Calculated properties

r2SCAN meta-GGA run on orthorhombic LiN4Ta3 in #58 finished: magnetic moment per atom = 0.0 μB/atom
r2SCAN+rVV10 run on CsPd2P2 in I4/mmm finished: V/N = 24 Å^3/atom
HSE06 hybrid DFT run on SrMg5Bi4 in P-3m1 finished: calculated smallest direct gap = 0.67 eV
DFT (PBE) run on CaCo2 in P63/mmc finished: calculated energy band gap = 0.0 eV
r2SCAN meta-GGA run on orthorhombic Ag2O6OsRu in #74 finished: formation energy = -0.8 eV/atom
r2SCAN meta-GGA run on hexagonal BiLuNi in #186 finished: calculated energy band gap = 0.0 eV
DFT (PBE) run on B2 PtAl in Pm-3m finished: K0 = 186 GPa
r2SCAN+rVV10 run on cubic ordered CaSe0.25S0.75 in #217 finished: magnetic moment per atom = 0.0 μB/atom